| Formula | Space group | System | Functional | Remark | Result |
|---|---|---|---|---|---|
| Al6AsP5 | P31m, #157 | - | PBE | - | hole mass (harmonic mean over directions) 0.407 m_e; shear modulus (Hill average) 44.23 GPa; Young's modulus (Hill average) 112.0 GPa; highest zone-centre vibration of the computed cell 426.0 cm⁻¹; energy of mixing from AlP and AlAs in the P63mc structure 2.353 meV/atom |
| AlScGaInO6 | Cm, #8 | - | PBE | doubtful | hole mass (harmonic mean over directions) 3.760 m_e |
| Sn2S3Se | Pm, #6 | two-dimensional (2D) nanosheet, 2-layer stack | PBE+D3(BJ) | - | hole mass (harmonic mean over directions) 0.468 m_e |
| Ge2SSe | P2_1/m, #11 | two-dimensional (2D) nanosheet, 3-layer stack | rev-vdW-DF2 | - | hole mass (harmonic mean over directions) 0.692 m_e |
| M'-lutetium tantalate | - | - | PBE | - | hole mass (harmonic mean over directions) 2.024 m_e |
| AlGaTe2 | P3m1, #156 | - | MS2 | - | hole mass (harmonic mean over directions) 0.397 m_e |
| ZrSrO2 | R3m, #160 | - | r2SCAN | doubtful | hole mass (harmonic mean over directions) 1.389 m_e |
| In5P4As | Imm2, #44 | - | PBE | doubtful: the gap is so narrow that the bands may be inverted | hole mass (harmonic mean over directions) 0.057 m_e |
| HfSSe | P3m1 | - | LDA | - | hole mass (harmonic mean over directions) 0.262 m_e |
| Ca4I5Br3 | Cm, #8 | - | PBEsol | doubtful | hole mass (harmonic mean over directions) 1.124 m_e |
| Al4AsPSb2 | Cm, #8 | - | PBE | - | hole mass (harmonic mean over directions) 0.215 m_e; shear modulus (Hill average) 34.90 GPa; Young's modulus (Hill average) 87.73 GPa; highest zone-centre vibration of the computed cell 390.3 cm⁻¹; energy of mixing from Al2AsSb and Al2PSb in the Cm structure 1.813 meV/atom |
| BaHfS3 | Pnma | - | PBEsol | - | hole mass (harmonic mean over directions) 0.335 m_e |
| GaSc3In2N6 | Cm, #8 | - | LDA | doubtful | hole mass (harmonic mean over directions) 2.222 m_e |
| Al2Sc2YN5 | C2/m, #12 | - | revTPSS | - | hole mass (harmonic mean over directions) 0.415 m_e |
| Mo2SeSTe2 | - | sheet | PBE | doubtful | hole mass (harmonic mean over directions) 2.290 m_e |
| barium metaniobate (BaNb2O6) | P-31m, #162 | - | PBE | - | hole mass (harmonic mean over directions) 1.153 m_e; shear modulus (Hill average) 32.86 GPa; Young's modulus (Hill average) 87.51 GPa; elastic constant C11 196.2 GPa; elastic constant C12 110.5 GPa; elastic constant C13 43.55 GPa |